formula & space group & method & remark & magnetic moment per atom [μ_B/atom] & experimental value \\
\hline
orthorhombic Ba$_3$ReN$_4$ & Pmn2$_1$, No. 31 & r2SCAN & - & 0.00 & - \\
tetragonal Ba$_3$Ge$_2$ & P4/mbm, No. 127 & r2SCAN & - & 0.00 & - \\
trigonal RbLiBiF$_6$ & P-31c, No. 163 & r2SCAN & - & 0.00 & - \\
hcp Dy & P63/mmc & HSEsol & 4f moments left out & 0.63 & saturation moment per atom 10.2 μB (extrapolated to 0 K) \\
corundum-type V$_2$O$_3$ & R-3c, No. 167 & LDA & - & 0.00 & - \\
cubic Fr$_2$YbAgF$_6$ & Fm-3m, No. 225 & r2SCAN & - & 0.10 & - \\
Ba3Np2O4N3 & P-1 & r2SCAN & - & 0.00 & - \\
PbAu3O6 & C2/m & r2SCAN & - & 0.00 & - \\
tetragonal U$_2$N$_2$Te & I4/mmm, No. 139 & r2SCAN & - & 0.80 & - \\
cubic La$_6$In$_2$C & Fm-3m, No. 225 & r2SCAN & - & 0.00 & - \\
rhombohedral Li$_3$Pt$_3$O$_8$ & R-3m, No. 166 & r2SCAN & - & 0.00 & - \\
Sc4MnZn & P-1 & r2SCAN & - & 0.00 & - \\
tetragonal Y$_3$Al$_2$ & P4$_2$/mnm, No. 136 & r2SCAN & - & 0.00 & - \\
monoclinic Y$_2$OCl$_2$ & C2/m, No. 12 & r2SCAN+rVV10 & - & 0.00 & - \\
triclinic Tl$_2$Np$_3$TeO$_{12}$ & P-1, No. 2 & r2SCAN+U & - & 0.17 & - \\
K2NpPu2S6 & C2/m & r2SCAN+rVV10 & - & 1.18 & - \\
tetragonal Zr$_4$TaC$_4$ & I4/m, No. 87 & r2SCAN & - & 0.00 & - \\
V3O5 & P2/c & r2SCAN+U & - & 0.62 & - \\
SrCa3 & C2/m & r2SCAN & - & 0.00 & - \\
K6OBr3 & R-3c & r2SCAN+rVV10 & - & 0.00 & - \\
monoclinic Sr$_3$Mn$_2$WO$_9$ & C2/c, No. 15 & r2SCAN+U & - & 0.53 & - \\
monoclinic Ba$_4$PtI$_4$ & C2/m, No. 12 & r2SCAN+rVV10 & - & 0.00 & - \\
NaCl-type NpN & - & r2SCAN & - & 1.86 & saturation moment per atom 0.7 μB (NaCl type) \\
tetragonal BaSr$_2$Zn & I4/mmm, No. 139 & r2SCAN & - & 0.00 & - \\